Simulation summary

| Compound | System | Functional | Remark | Result |
|---|---|---|---|---|
| amorphous Si3N4 with surface densities of 4.3 NH2 and 4.3 NH per nm² | reaction NMe3 → C3H9N* (in which the surface's N-Si bond parts; NMe3 = trimethylamine), lateral cell area: 1.16 nm² | r2SCAN+rVV10 | one patch of a glass that a learned potential made; the slab has a lower form | d_TS(N–Si) of the bond formed in the reaction 2.30 Å; N–Si separation at the saddle point for the bond that breaks 2.61 Å; lower limit of the transition-state imaginary frequency 170 1/cm; ZPE(TS) − ZPE(separated reactants) 0.08 eV |
| (2×1) reconstruction of clean Si(001) | reaction NH3(g) → NH2* + H* (dissociative adsorption) at facing atoms of two dimer rows (bare Si and bare Si), periodic cell with a 2.36 nm² cross section | r2SCAN+rVV10 | - | TS bond length of the new N-Si bond 1.87 Å; TS bond length of the new H-Si bond 1.82 Å; saddle-point distance R(N···H) of the bond broken in the reaction 1.53 Å; TS imaginary frequency (lower bound) 1274 1/cm |